Calculated properties

Crystal & Space group & Functional & Result \\
\hline
LaPdAl & Pbcm, No. 57 & r2SCAN meta-GGA & field gradient Vzz (La) -11.8 ×10²¹ V/m²; field gradient's asymmetry (La) 0.75; quadrupole coupling size (La) 58.8 MHz; highest NQR line (La) 11.8 MHz; field gradient Vzz (Pd) 8.77 ×10²¹ V/m²; field gradient's asymmetry (Pd) 0.54 \\
CsTi$_{2}$Cl$_{7}$ & P2$_{1}$/m, No. 11 & r2SCAN+U+rVV10 & mean spins with what they induce (Ti) 1 μB \\
C$_{30}$H$_{22}$Cl$_{2}$N$_{2}$O$_{4}$Pt & P$\bar{1}$, No. 2 & r2SCAN+rVV10 & electrons per atom (filled shells, N 2p) 3.9; band centre from the valence band top (filled shells, N 2p) -7.12 eV; electrons per atom (filled shells, H 1s) 0.6; band centre from the valence band top (filled shells, H 1s) -6.36 eV; electrons per atom (filled shells, Pt 5d) 8.6; band centre from the valence band top (filled shells, Pt 5d) -1.51 eV \\
Ba$_{2}$YTiO$_{6}$ & Fm$\bar{3}$m, No. 225 & r2SCAN meta-GGA & colour CIELAB (L*) 37; colour CIELAB (a*) 0.00; colour CIELAB (b*) -5; colour CIELAB (C*) 5 \\
Pb$_{3}$S$_{2}$Cl$_{2}$ & C2/m, No. 12 & r2SCAN+rVV10 & quadrupole coupling size (Cl) 6.95 MHz; highest NQR line (Cl) 3.51 MHz \\
TaPt$_{12}$Sn$_{3}$ & P4/mmm, No. 123 & r2SCAN meta-GGA & interband ε2 (0.5 eV) 24; interband ε2 (0.75 eV) 17; interband ε2 (1 eV) 22; interband ε2 (1.25 eV) 29; interband ε2 (1.5 eV) 25; interband ε2 (2 eV) 34 \\
Cr4ZnC2P & P-6m2 & r2SCAN meta-GGA & states at the Fermi level 0.61 per eV per atom \\
MgFeIr4Ga2 & P4/mmm & r2SCAN meta-GGA & sizes of spin moments (with spin-orbit coupling, Fe) 3.39 μB; sizes of spin moments (with spin-orbit coupling, Ir) 0.25 μB; net spin moment (with spin-orbit coupling) 4.33 μB per formula unit \\
Pa$_{2}$ZnAl$_{3}$ & P6$_{3}$/mmc, No. 194 & r2SCAN meta-GGA & states at the Fermi level 0.82 per eV per atom \\
LiEu(SO$_{4}$)$_{2}$ & P$\bar{4}$n2, No. 118 & r2SCAN meta-GGA & net magnetic moment 0.5 μB per atom \\
Ca$_{6}$Sn$_{2}$P & P$\bar{6}$2m, No. 189 & r2SCAN meta-GGA & field gradient Vzz (Sn) 2.81 ×10²¹ V/m²; field gradient's asymmetry (Sn) 0.00; field gradient Vzz (P) -1.61 ×10²¹ V/m²; field gradient's asymmetry (P) 0.00 \\
Y$_{2}$Pt$_{4}$InSi$_{3}$ & P$\bar{4}$m2, No. 115 & r2SCAN meta-GGA & nearest neighbours (Pt–Si) 2.33 Å; nearest neighbours (Pt–In) 2.63 Å; nearest neighbours (Y–Pt) 3.15 Å \\
CsNpTaO$_{6}$ & Imma, No. 74 & r2SCAN+U & electrons per atom (filled shells, Cs 5p) 6.0; band centre from the valence band top (filled shells, Cs 5p) -6.47 eV; electrons per atom (filled shells, Np 6d) 1.6; band centre from the valence band top (filled shells, Np 6d) -3.29 eV; electrons per atom (filled shells, Np 5f) 3.5; band centre from the valence band top (filled shells, Np 5f) -1.48 eV \\
Mn$_{2}$FeAl$_{3}$ & P4/mmm, No. 123 & r2SCAN meta-GGA & magnetisation 0.44 T; spin polarisation at Fermi level -8 % \\
monoclinic barium carbonate & P2$_{1}$/m, No. 11 & r2SCAN meta-GGA & bulk over shear modulus 2.39; longitudinal sound speed 4.33 km/s; transverse sound speed 2.24 km/s; mean sound speed 2.51 km/s; Debye temperature 299 K; minimum lattice thermal conductivity 0.78 W/(m K) \\
La4Ni3Si & Pmm2 & r2SCAN meta-GGA & shear modulus 17.3 GPa; Young's modulus 47.5 GPa; Poisson ratio 0.37; density 6.77 g/cm³; hydrostatic bulk modulus 61.8 GPa; universal anisotropy index 0.84 \\